the 6-cation-layer unsupported (112) slab of anatase TiO₂ (space group I41/amd) (surface excess of 1 O per 29 Å² on each side, as peroxo species) was studied in PBEsol on r2SCAN+rVV10 geometries (remark: not checked against measurements; these methods wrongly put other TiO2 phases below rutile), where its relative energy (bulk P42/mnm rutile plus free O₂ at 0 K taken as zero) equals 236.5 meV per cation and its bulk transformation energy from rutile (P42/mnm) to the polymorph from which the slab was cut equals -63.4 meV per cation.